Calculations on Hf2ZrVN4 (P4mm) with DFT-PBEsol (remark: not the ground state) yield an average volume per atom of 11.0 A^3/atom.
With PET-OMAD-S (machine-learned potential), we obtain for Ag2HgSiTe4 (I-42m) a heat of formation of -0.05 eV/atom.